First-principles data

formula, space group, case, method, defect formation energy [eV]
MoCo2Al, "Fm-3m, no. 225", "Co_Mo^×, 32-site supercell, all Δμ = 0 relative to the elemental phases", BEEF-vdW, -0.22